compound & space group & theory & result \\
\hline
Ba3H2I4 & P21/m & r2SCAN+rVV10 & volumetric mass density 4.79 g/cm^3; energy relative to competing phases 85 meV per atom; cohesive energy 3.50 eV/atom \\
Ac$_2$GeI$_2$ & No. 166 & r2SCAN+D4 & volumetric mass density 6.29 g/cm^3; energy relative to competing phases -19 meV per atom \\
BaCdCl$_4$ & No. 88 & r2SCAN+D3 & volumetric mass density 3.68 g/cm^3; energy relative to competing phases 27 meV per atom \\
Ni$_3$InSnS$_2$ & No. 166 & r²SCAN & volumetric mass density 7.01 g/cm^3; energy relative to competing phases -4 meV per atom; cohesive energy 4.09 eV/atom; density of states at the Fermi level 0.43 per eV per atom \\